Calculated properties

According to r2SCAN+rVV10, Re(0001) bonded to In2O3(110) (bixbyite structure) has a vertical distance across the interface of 1.58 Å.

At the r2SCAN+rVV10 level, Al3Sc(111) bonded to BaO-ended BaZrO3(001) (cubic perovskite structure) shows a vertical distance across the interface of 2.55 Å.

According to r2SCAN+rVV10, RuAl(110) bonded to HfGeO4(001) (scheelite structure) has a vertical distance across the interface of 1.23 Å.

According to r2SCAN+rVV10, CuZn(110) bonded to LaAlO3(10−10) (rhombohedral perovskite structure) has a vertical distance across the interface of 1.91 Å.